Within r2SCAN, Mn2NiIr9 in P4/mmm is found to have a product of resistivity and electron mean free path along the least favourable axis of 18.0 ×10⁻¹⁶ Ω m².
α-Ti in P63/mmc was studied in r2SCAN, where its product of resistivity and electron mean free path along the least favourable axis equals 12.9 ×10⁻¹⁶ Ω m².
Zr4MnCu3 in P4/mmm was studied in r2SCAN, where its product of resistivity and electron mean free path along the least favourable axis equals 24.9 ×10⁻¹⁶ Ω m² and its charge-current spin polarization Pj equals 43 %.
La11Pd4Ge6 in C2/m was studied in r2SCAN, where its product of resistivity and electron mean free path along the least favourable axis equals 120 ×10⁻¹⁶ Ω m².
Within r2SCAN, Tb3Ga5 in Pnma is found to have a product of resistivity and electron mean free path along the least favourable axis of 40.7 ×10⁻¹⁶ Ω m².
Within r2SCAN, Sc3Cu in Pnma is found to have a product of resistivity and electron mean free path along the least favourable axis of 97.2 ×10⁻¹⁶ Ω m².
Within r2SCAN, Ti2CrRu in P4/mmm is found to have a product of resistivity and electron mean free path along the least favourable axis of 12.8 ×10⁻¹⁶ Ω m² and a charge-current spin polarization Pj of -10 %.
Ti3VC4 in I4/mmm was studied in r2SCAN, where its product of resistivity and electron mean free path along the least favourable axis equals 13.5 ×10⁻¹⁶ Ω m².
theta-CuAl2 was studied in r2SCAN, where its product of resistivity and electron mean free path along the least favourable axis equals 8.49 ×10⁻¹⁶ Ω m².
Within r2SCAN, Sr2ZnSn3 in Cm is found to have a product of resistivity and electron mean free path along the least favourable axis of 96.4 ×10⁻¹⁶ Ω m².
Sn3SbTe4 in I4/mmm was studied in r²SCAN+rVV10, where its product of resistivity and electron mean free path along the least favourable axis equals 31.5 ×10⁻¹⁶ Ω m².
Ca3Hf2TaN6 in C2/m was studied in r2SCAN, where its product of resistivity and electron mean free path along the least favourable axis equals 34.2 ×10⁻¹⁶ Ω m².